DFT results

Q: What does B3LYP-D4/C-PCM give for the aqueous cleavage of the Si-N bond of Si(NHSiH3)(OSiH3)(OH)-NHSiH3 (a cluster model of silicon oxynitride) by water (3 further explicit waters, in pure water, associative path) (remark: this method missed its lab check; ωB97M-V's Si-N barriers are far below those from measured etch rates)?
A: The Gibbs free energy increase at 25 °C between the two points that define the ωB97M-V barrier is 92.5 kJ mol⁻¹.

Task: estimate the B3LYP-D4/C-PCM result for wet-chemical Si-Si bond oxidation by aqueous peracetic acid in a Si(SiH3)2F-SiH3 cluster representing silicon (3 more waters included explicitly, 1 mol dm⁻³ etchant, oxidation proceeds stepwise) (remark: this method missed its lab check).
Answer: Gibbs free energy increase at 25 °C between the two points that define the ωB97M-V barrier 66.8 kJ mol⁻¹

Q: What does B3LYP-D4/C-PCM give for the aqueous oxidation of the Si-H bond of SiH3-H by peracetic acid (3 further explicit waters, etchant at 1 mol/L, one-step oxidation) (remark: this method missed its lab check)?
A: The Gibbs free energy increase at 25 °C between the two points that define the ωB97M-V barrier is 128.2 kJ mol⁻¹.

Q: What does B3LYP-D4/C-PCM give for the aqueous-phase attack of the NH2O⁻ ion that cleaves the Si–N bond of Si(NH2)3-N(SiH3)2 (a cluster representing silicon nitride) (microsolvated by 3 extra waters, 1 mol/L etchant, associative route) (remark: this method missed its lab check; ωB97M-V's Si-N barriers are far below those from measured etch rates)?
A: The Gibbs free energy increase at 25 °C between the two points that define the ωB97M-V barrier is 90.6 kJ mol⁻¹.

Task: estimate the B3LYP-D4/C-PCM result for the aqueous GeH(GeH3)(SiH3)-SiH3 + HF2⁻ reaction (Ge–Si cleavage, SiGe cluster model) (reactants plus 3 explicit H2O, etchant conc. 1 M, direct non-adduct route) (remark: this method missed its lab check; ωB97M-V's barriers for Ge and SiGe are far above those from measured etch rates).
Answer: Gibbs free energy increase at 25 °C between the two points that define the ωB97M-V barrier 180.5 kJ mol⁻¹

Task: estimate the B3LYP-D4/C-PCM result for the aqueous cleavage of the Si-P bond of SiH2(OH)-PH2 (a cluster model of phosphorus-doped silicon) by OH⁻ (microsolvated by 3 extra waters, 1 mol/L etchant, associative route) (remark: this method missed its lab check).
Answer: Gibbs free energy increase at 25 °C between the two points that define the ωB97M-V barrier 60.8 kJ mol⁻¹

Q: What does B3LYP-D4/C-PCM give for the aqueous Si(GeH3)F2-GeH3 + OH⁻ reaction (Si–Ge cleavage, SiGe cluster model) (microsolvated by 3 extra waters, 1 mol/L etchant, associative route) (remark: this method missed its lab check; rough, as its top isn't a saddle; ωB97M-V's barriers for Ge and SiGe are far above those from measured etch rates)?
A: The Gibbs free energy increase at 25 °C between the two points that define the ωB97M-V barrier is 42.0 kJ mol⁻¹.

Q: What does B3LYP-D4/C-PCM give for the aqueous cleavage of the Si-N bond of SiH-NH at a corner of the cage Si4(NH)6, whose other corners bear H (a cluster model of silicon nitride) by acid hydrolysis with H3O⁺ (3 further explicit waters, etchant at 1 mol/L, associative path) (remark: this method missed its lab check; rough, as its top isn't a saddle; ωB97M-V's Si-N barriers are far below those from measured etch rates)?
A: The Gibbs free energy increase at 25 °C between the two points that define the ωB97M-V barrier is 12.6 kJ mol⁻¹.